When Ruddlesden–Popper bilayer strontium ruthenate (Ccce, No. 68) (T/K = 300) is calculated with DFT (r2SCAN), the frequency below which heat is carried (50%) is 112 cm-1 and the frequency below which heat is carried (90%) is 583 cm-1.
We ran r2SCAN+rVV10 on AgF2 (Pbcn) (remark: without LO-TO splitting) and found that its highest zone-center phonon is 450 cm-1.
We ran r2SCAN + spin-orbit coupling on hole carriers in SrMgZnF6 (P-31c, No. 163) (remark: The holes are so heavy that they may hop rather than move in bands, which the calculation assumes) and found that its highest power factor over relaxation time (300 K) is 7.2 ×10¹⁰ W/(m K² s), its highest power factor over relaxation time (600 K) is 6.4 ×10¹⁰ W/(m K² s) and its highest power factor over relaxation time (900 K) is 5.3 ×10¹⁰ W/(m K² s).
We ran r2SCAN + spin-orbit coupling on electrons in Cu2HgGeTe2S2 (Fmm2) (remark: The undoped crystal's own electrons and holes change the coefficient by 10 μV/K or more up to 10¹⁹ per cm³ at 300 K, up to 10¹⁹ at 600 K and up to 10²⁰ at 900 K, and the second set's often at heavier doping and lower temperature too. Those values hang on the overlap, and on giving electrons and holes the same relaxation time. r2SCAN can close a real gap. HSE06 gives these bands a gap of 0.40 eV) and found that its highest power factor over relaxation time (300 K) is 1.9 ×10¹⁰ W/(m K² s), its highest power factor over relaxation time (600 K) is 6.9 ×10¹⁰ W/(m K² s) and its highest power factor over relaxation time (900 K) is 14 ×10¹⁰ W/(m K² s).